Computed values

PbZrO4 [I41/a], (001) surface by r2SCAN -> specific surface energy 1.01 J/m^2
cubic AlOZr3 [Pm-3m], (110) slab by r2SCAN -> specific surface energy 1.57 J/m^2
rhombohedral Hg2In2Te [R-3m], (01-12) slab by r2SCAN+rVV10 -> specific surface energy 0.49 J/m^2
monoclinic FeNbTe3 [P21/m], (100) slab by r2SCAN+rVV10 -> specific surface energy 0.18 J/m^2